Computed values

formula & space group & system & functional & remark & net magnetic moment of the vacancy supercell relative to the pristine supercell [μ_B] \\
\hline
BeMgTe2 & I-42d & neutral missing Mg atom (v_Mg) & r²SCAN & - & 0.00 \\
NdAgSn & P63mc & neutral Sn vacancy & r2SCAN+rVV10 & 4f moments left out & 0.00 \\
HfSn2O6 & Pnnm & neutral O vacancy & r²SCAN & - & 0.00 \\
N3ScZr2 & C2/m & neutral missing N atom (v_N) & r²SCAN & - & 0.00 \\
Dy2InTe & P6_3/mmc & neutral missing In atom (v_In) & r²SCAN & 4f moments left out & 0.00 \\
As2CaO6 & P-31m & neutral missing O atom (v_O) & r²SCAN & - & 0.00 \\
FePt5 & Cmmm & neutral missing Fe atom (v_Fe) & r²SCAN & - & -5.08 \\
AsCrFeO3Sr2 & P4/nmm & neutral missing O atom (v_O) & r²SCAN & - & 0.15 \\
Y3AgN & Cmcm & neutral N vacancy & r²SCAN & - & 0.63 \\
C2A (Ca2Al2O5) & Ima2 & neutral missing O atom (v_O) & r2SCAN+rVV10 & - & 0.00 \\
Ir5Mn & P2/m & neutral missing Mn atom (v_Mn) & r²SCAN & - & 3.46 \\
ordered Mg0.8Cd0.2Te & I-4 & neutral missing Te atom (v_Te) & r2SCAN+rVV10 & - & 0.00 \\
CuFe2Pd6 & Fmmm & neutral missing Fe atom (v_Fe) & r²SCAN & - & -3.61 \\
ordered ZnSe0.5S0.5 & R3m & neutral missing Se atom (v_Se) & HSE & - & 0.00 \\
pyrophanite (MnTiO3) & R-3 & neutral O vacancy & r2SCAN+U & - & 0.00 \\
NbGa3 & I4/mmm & neutral Nb vacancy & r²SCAN & - & 0.00 \\
Ag2MgS4Si & I-42m & neutral missing S atom (v_S) & r²SCAN & - & 0.00 \\
Mg2N2Sr & P-3m1 & neutral missing N atom (v_N) & r²SCAN & unsure & 0.00 \\
Ca2CuZn2P3 & P63/mmc & neutral Cu vacancy & r²SCAN & - & 0.00 \\
spinel disodium molybdate & - & neutral missing O atom (v_O) & r²SCAN & - & 0.00 \\
BaCaSn & Pnma & neutral Ba vacancy & r2SCAN+rVV10 & - & 0.93 \\
Cd2HgTe3 & P3m1 & neutral missing Cd atom (v_Cd) & r2SCAN+rVV10 & - & 0.00 \\
K3BiO3 & I-43m & neutral O vacancy & r²SCAN & - & 0.00 \\
BaSr3Sn4O12 & Pm & neutral O vacancy & r²SCAN & - & 0.00 \\